| compound | symmetry | system | theory | remark | result |
|---|---|---|---|---|---|
| LaPtH | #194 | - | a learned potential, on a structure that the potential relaxed and DFT didn't | - | mean atomic volume of the structure optimised with a machine-learned potential and not with DFT 18.29 Å³ per atom; formation energy from a machine-learning potential on its own relaxed structure without DFT relaxation -0.603 eV atom⁻¹; MLIP energy above competing phases (MLIP-relaxed structure, no DFT relaxation) 286 meV atom⁻¹ |
| Ga₂SnTe | #122 | - | G0W0 from HSE06 with spin-orbit coupling | - | E_inv (G0W0, negative for inverted bands) 0.64 eV; energy margin of the topological classification (G0W0) 0.64 eV; persistent inversion energy in the single-shot GW approximation 0.64 eV |
| HoCr₂O₅ | #14 | double counting: fixed, kelvin: 600 | PBEsol+DMFT at 600 K with a fixed double counting, paramagnetic | 4f moments left out | maximum persistent local magnetic moment along one axis in the paramagnetic state (DMFT) 2.70 μ_B; max. local √⟨m_z²⟩ (DMFT) 2.96 μ_B |
| BaAlO₂(O₂) | #164 | - | DFT (r2SCAN) | - | crystal density 5.29 g/cm³; decomposition energy (negative if stable) 205 meV atom⁻¹; atomization energy per atom 5.09 eV atom⁻¹; D(E_F) 0.32 per eV per atom |